Simulation summary

crystal, case, theory, remark, "IR intensity gain per cell, expressed as a single line of equal peak height [km/mol]"
amorphous InGaZnO4 surface with 6.9 OH groups per nm², "gain peak (mostly the O-H stretch of hydrogen-bonded OH bonded to Ga and In) in the infrared difference spectrum (after less before, reacting groups only, field normal to the surface, 20 cm-1 line width) of the step O-H* + WF6 → O-WF5* + HF, slab model with a cell area of 1.2 nm²", r²SCAN+rVV10, "not checked against measurements; one small patch, and a learned potential made the glass; the product may have lower forms", 14